DFT results

| Compound | Symmetry | System | Theory | Remark | CBM depth below vacuum [eV] |
|---|---|---|---|---|---|
| antifluorite Rb2O | Fm-3m | (111) surface, ending in Rb over O, from the bulk band edges | r²SCAN+rVV10 | The ionisation energy lies outside the usual range, so it may be wrong | -0.05 |
| Ag2 Ga2 Se3 Te1 | C2 | (110) surface, Ag-terminated, with Se beneath, from the bulk band edges | hybrid DFT (HSE06) | - | 4.14 |
| NaFeMo2O8 | C2/c | (100) surface, ending in O over MoO and O, from the bulk band edges | hybrid DFT (HSE06) | - | 6.73 |
| Cs1 O5 Se1 V1 | P2₁ | (001) surface, O-terminated, with Se and Cs beneath, from the bulk band edges | hybrid DFT (HSE06) | - | 2.57 |
| C₃₀H₂₈CuN₈O₆S₂ | P-1 | (010) surface, terminated by H (out of H₂N), with C, HN (out of H₂N), C, C, H, C, C, HO₂, C, H, N, C, N, C₂H₃O, C, C₂H₂, C, H, H, 2 H and 2 C beneath, from the bulk band edges | r²SCAN+rVV10 | - | 5.05 |
| La4Ti3O12 | R-3 | (10-11) surface, ending in O over Ti, from the bulk band edges | DFT (r2SCAN) | - | 3.13 |
| O10 Sc2 Se2 Te1 | P2₁/c | (001) surface, O-terminated, with O, Se and Te beneath, from the bulk band edges | hybrid DFT (HSE06) | - | 3.13 |
| Bi1 Cu1 Se2 | Pnma | (100) surface, Se-terminated, with Se and Bi beneath, from the bulk band edges | hybrid DFT (HSE06) | - | 3.66 |
| As3 Ga2 In1 | Cc | (010) surface, InGaAs-terminated, with As beneath, from the bulk band edges | hybrid DFT (HSE06) | - | 4.21 |
| CaZn(CO3)2 | R-3 | (10-14) surface, ending in O over O and C, from the bulk band edges | hybrid DFT (HSE06) | - | 1.54 |
| Cs2Au2SnS4 | Fddd | (011) surface, ending in Cs over S, from the bulk band edges | hybrid DFT (HSE06) | - | 1.88 |
| Cd1 Cu2 S2 Se2 Sn1 | Fmm2 | (010) surface, S-terminated, with 2 Cu beneath, from the bulk band edges | DFT (r2SCAN) | - | 5.46 |
| Ba2 O5 W1 | Pnma | (101) surface, terminated by 2 O, with Ba beneath, from the bulk band edges | hybrid DFT (HSE06) | - | 1.39 |
| monoclinic Gd₂MoO₆ | - | (010) surface, terminated by 2 O, with 2 O, 2 O and 3 Gd beneath, from the bulk band edges | DFT (r2SCAN) | - | 4.53 |
| Ga1 S9 Y5 | P-1 | (11-1) surface, Y₅S₉-terminated, with 2 Ga beneath, from the bulk band edges | r²SCAN+rVV10 | - | 3.60 |
| Ba1 F6 Mn2 | P-31m | (11-20) surface, terminated by 2 F, with F beneath, from the bulk band edges | hybrid DFT (HSE06) | - | 1.74 |